Computed values

When Tl3CrS3 [P21/m] is calculated with r2SCAN+rVV10 shifted to the HSE06 gap, the long-wavelength limit of the optical refractive index n_∞ is 3.28, the ε_∞ is 10.7, the index of refraction n for 589 nm light is 4.06, the long-wavelength Δn is 0.106, the optical anisotropy Δn (589 nm) is 0.293 and the energy at which direct absorption first reaches 1 per micrometre is 1.60 eV.

We ran DFT-r2SCAN on La8Ga2Ge [C2/m] and found that its formation energy per atom is -0.4 eV/atom.

When Co2Si-type distrontium germanide is calculated with DFT-r2SCAN, the distance between the nearest strontium and germanium atoms is 3.18 angstrom.

When MgIrPdSn [F-43m] is calculated with DFT-r2SCAN, the Ir 5d contribution to N(E_F) in states per eV per Ir atom is 0.74, the Pd 4d contribution to N(E_F) in states per eV per Pd atom is 0.31, the Sn 5s contribution to N(E_F) in states per eV per Sn atom is 0.061 and the Sn 5p contribution to N(E_F) in states per eV per Sn atom is 0.43.

When MgCu2In [Fm-3m] is calculated with DFT-r2SCAN, the mean Bader basin volume V_Bader of Mg is 5.7 Å³, the mean Bader basin volume V_Bader of Cu is 17.9 Å³ and the mean Bader basin volume V_Bader of In is 20.9 Å³.

When Sr2Rh4GeSb3 [P-4m2] is calculated with DFT-r2SCAN, the saturation magnetization is 0.020 T and the P(E_F) is 14 %.

When VBr3 [P-1] is calculated with r2SCAN+U+rVV10, the fully spin-polarised energy range at the top of the valence band is 0.67 eV and the conduction band edge splitting ΔE_c between spin channels is 1.20 eV.

When Co2MnS4 [Fd-3m] is calculated with DFT-HSE06, the calculated smallest direct gap is 2.30 eV.

When Ir2CuZn8 [Immm] is calculated with DFT-r2SCAN, the iridium 5d occupation number per atom is 8.7, the mean energy of the filled iridium 5d states measured from the Fermi level is -2.59 eV, the copper 3d occupation number per atom is 9.8, the mean energy of the filled copper 3d states measured from the Fermi level is -3.45 eV, the zinc 3d occupation number per atom is 10 and the mean energy of the filled zinc 3d states measured from the Fermi level is -7.53 eV.

We ran r2SCAN+U on CaLaFeCrO6 [Pc] and found that its electron effective mass at 11° from the c axis is 9.5 m_0, its electron effective mass along [010] is 22 m_0 and its effective electron mass at 11° to the a* axis is 34 m_0.

When LiAsF6·3H2O [P6_3mc] is calculated with r2SCAN+rVV10, the hydrogen 1s occupation number per atom is 0.3, the DOS-weighted average of E − E_VBM over occupied H 1s states is -6.11 eV, the arsenic 4s occupation number per atom is 0.6, the DOS-weighted average of E − E_VBM over occupied As 4s states is -10.07 eV, the arsenic 4p occupation number per atom is 0.9 and the DOS-weighted average of E − E_VBM over occupied As 4p states is -6.25 eV.

We ran DFT-r2SCAN on Sr2Pd4AgGe3 [P-4m2] and found that its V_zz(Sr) is 1.09 ×10²¹ V/m², its asymmetry parameter of the electric field gradient at Sr is 0.82, its Sr NQCC (absolute value) is 8.06 MHz, its highest NQR transition frequency for Sr is 1.27 MHz, its V_zz(Ag) is 4.47 ×10²¹ V/m² and its asymmetry parameter of the electric field gradient at Ag is 0.00.

When LaMgGa3 [I-4m2] is calculated with DFT-r2SCAN, the formation energy per atom is -0.6 eV/atom.

We ran r2SCAN+rVV10 on GaTh5Se4 [I4/m] and found that its Ga 4s contribution to N(E_F) in states per eV per Ga atom is 0.004, its Ga 4p contribution to N(E_F) in states per eV per Ga atom is 0.25, its Th 6d contribution to N(E_F) in states per eV per Th atom is 0.61, its Th 5f contribution to N(E_F) in states per eV per Th atom is 0.40 and its Se 4p contribution to N(E_F) in states per eV per Se atom is 0.044.

We ran DFT-r2SCAN on VFePdPt [I-4m2] and found that its average QTAIM charge of V is 1.19 e, its average QTAIM charge of Fe is 0.46 e, its average QTAIM charge of Pd is -0.57 e and its average QTAIM charge of Pt is -1.07 e.

When NdIrSi [P2_13] is calculated with DFT-r2SCAN, the interband contribution to ε_2 at 0.5 eV is 21, the interband contribution to ε_2 at 0.75 eV is 27, the interband contribution to ε_2 at 1 eV is 25, the interband contribution to ε_2 at 1.25 eV is 23, the interband contribution to ε_2 at 1.5 eV is 30 and the interband contribution to ε_2 at 2 eV is 22.